Crystal; Space group; System; Theory; Remark; Result
Au3 Yb7; #186; -; PBEsol; doubtful: two programs disagree under PBEsol; electronic density of states near the Fermi level (within about 0.4 eV) 6.551 states/eV per atom
As1 La2 O8 V1; #119; -; PBEsol; -; "onset energy of strong light absorption (abs. coeff. 10/μm) 3.851 eV; reflectivity at 589 nm 12.85 %; index of refraction n for 589 nm light 2.117; absorption index k at 589 nm 0.000; index of refraction n for 193 nm light 2.302; absorption index k at 193 nm 1.025"
Heusler FeCo2Ga; -; -; PBEsol+DMFT; -; "maximum long-time d-shell magnetic moment in the paramagnetic phase 2.601 Bohr magnetons; highest instantaneous on-site magnetic moment of the d electrons 2.802 Bohr magnetons"
Hf1 Te3; #11; -; rVV10; -; electronic density of states near the Fermi level (within about 0.4 eV) 0.360 states/eV per atom
C8N4H24BrCl; #4; -; revM11; -; theoretical energy band gap 10.68 eV
Al7 As8 In1; #25; Pb(In) center, substitution level 1/4; HSE06; doubtful: it includes the strain energy of another functional's geometry; substitutional energy 1.87 eV
Ba2Au3Sn4Ge; P-4m2; neutral Ba vacancy, 30-atom cell; r²SCAN; -; "avg. 1NN radial relaxation around the defect (+ outward, − inward) -0.025 angstrom; largest atomic shift in the host crystal 0.105 angstrom"
Mn1 Pd6 V2; #12; (100)-oriented surface, 8.1-Å-thick slab; PBEsol; doubtful; vacuum work function 4.33 eV
Bi1 C2 Sc4 Zn1; #187; Lu(Sc) center (site 2 of 2), substitution level 1/16; PBEsol; -; substitutional energy -0.04 eV
Pt2 Sr1 Zn3; #191; neutral Sr(i) center, cell size N_atoms = 36; HSE12s; -; electronic density of states near the Fermi level (within about 0.4 eV) 0.343 states/eV per atom
Bi1 O4 Pd2; #2; Pb(Bi) center, substitution level 1/4; r2SCAN+SOC; -; electronic density of states near the Fermi level (within about 0.4 eV) 0.139 states/eV per atom
Hf2 N1; #58; -; r²SCAN; -; electronic density of states near the Fermi level (within about 0.4 eV) 0.418 states/eV per atom
Al3 C3 Hf4 Ta2; #15; neutral v(Al) center (site 1 of 2), cell size N_atoms = 24; PBEsol; -; electronic density of states near the Fermi level (within about 0.4 eV) 0.461 states/eV per atom
Ge2 Sn3; #22; -; r²SCAN; -; electronic density of states near the Fermi level (within about 0.4 eV) 0.063 states/eV per atom
Ba2 Cu1 Pt1 Sb2; #187; neutral C(i) center, cell size N_atoms = 24; LDA; -; electronic density of states near the Fermi level (within about 0.4 eV) 0.355 states/eV per atom
BiInSb2Te6; Pm; sheet, 2 layers; HSE06+D3(BJ); -; theoretical smallest valence-to-conduction band gap at the same k-point 0.895 eV
Bi3 Sr2; #71; -; r²SCAN; -; enthalpy of formation -0.83 eV/atom
Ni4 Rh1; #139; (110)-oriented surface, 3.6-Å-thick slab; r²SCAN; doubtful; net spin moment 0.90 μB per atom
InBi; P4/nmm; Ru substituting for In, 1 in 16; LDA; -; electronic density of states near the Fermi level (within about 0.4 eV) 0.450 states/eV per atom
Ba2 Mo1 O8 W1; #82; N(O) center (next to 1 W), substitution level 1/16; DD-RSH-CAM; doubtful; theoretical widest DOS gap near the Fermi level E_F 4.119 eV
Mo2 Ru1 Te4; #2; (100)-oriented surface, 13.8-Å-thick slab; HSEsol; doubtful: it includes the strain energy of another functional's geometry; surface energy σ 0.28 J m-2
L12 Ni3Fe; -; Hf(Ni) center, substitution level 1/24; LDA; doubtful; total magnetization of the cell 34.13 Bohr magnetons
Ba1 O4 W1; #15; P(O) center, substitution level 1/16; HSE06; -; substitutional energy 6.01 eV
Co1 Fe3 Ni1; #99; -; SevenNet-0 (machine-learned potential); -; volume 11.5 Å³ per atom